crystal, space group, method, remark, result
hexagonal PdY2Sb2, "P63mc, no. 186", r2SCAN+rVV10, -, Drude plasma energy ħΩ_p 0.86 eV; rms Fermi velocity ⟨v_F²⟩^(1/2) 2.90 ×10⁵ m/s; bulk resistivity × electron mean free path 256 ×10⁻¹⁶ Ω m²; minimum plasma frequency 0.78 eV; largest principal plasma frequency 0.90 eV; ρ0λ along the best axis 231 ×10⁻¹⁶ Ω m²
rhombohedral MgFeTiP3O12, "R3c, no. 161", r2SCAN+U shifted to the HSE06 gap, -, n(E ⊥ c) at 589 nm 1.83; RI at 589 nm (along c) 1.82
monoclinic Bi2Ba6AsSe, "P21/c, no. 14", r2SCAN+rVV10, -, formation energy -1.4 eV per atom
tetragonal Ga2Au7Ag, "I4/mmm, no. 139", r2SCAN, -, DOS at the Fermi level (SOC included) 0.32 per eV per atom
Sr2RhZrO6, Fm-3m, r2SCAN, -, highest O NQR frequency 1.17 MHz
orthorhombic AgCuLa2, "Pmn21, no. 31", r2SCAN, -, position of the reflectivity dip 400 nm; dip reflectance 38 %
Mo2Zn, P-3m1, r2SCAN, "metallic, and in good metals electrons carry most of the heat", "κe (Wiedemann–Franz, 300 K) 64 W/m-K; bulk-to-shear modulus ratio 2.87; speed of sound (longitudinal) 5.75 km/s; transverse sound velocity 2.81 km/s; mean sound velocity vm 3.15 km/s; Debye characteristic temperature 380 K; minimum lattice thermal conductivity 1.0 W/m-K"
triclinic Mo3Li2S4, "P1, no. 1", r2SCAN, -, computed band-gap energy 1.6 eV